First-principles data

Crystal  Space group  Case  Method  Remark  Result
CaTi2O5  C2  -  r2SCAN meta-GGA  -  volume per atom 12 A^3/atom
CaMgBi  I4/mmm  -  BEEF-vdW  -  elastic constant C33 71.27 GPa; elastic constant C44 16.92 GPa; Hill-averaged Poisson ratio 0.240; polycrystalline P-wave velocity 3.553 km s⁻¹; polycrystalline shear wave velocity 2.077 km s⁻¹; elastic Debye temperature θ_D 222.4 K
HfZrPtS6  P3m1  -  PET-OMAD-S+D3(BJ) (machine-learned potential)  -  volume per atom 19 A^3/atom
SrCa3Ge4  Cm  -1% uniaxial strain along [100]  r2SCAN meta-GGA  without LO-TO splitting  maximum zone-center phonon frequency (no LO-TO splitting) 212 cm^-1
Al4Sb3As  R-3m  at 6 GPa  r2SCAN meta-GGA  -  electronic density of states near the Fermi level (within about 0.2 eV) 0.362 states/eV per atom
Ta5MoCN5  P3m1  -  HSE06 hybrid DFT  -  electronic density of states near the Fermi level (within about 0.4 eV) 0.191 states/eV per atom
Y3TaN4  Cmmm  -  r2SCAN meta-GGA  -  volume per atom 13 A^3/atom
YInO2S  P4mm  -  r2SCAN meta-GGA  -  formation energy per atom -2.5 eV atom⁻¹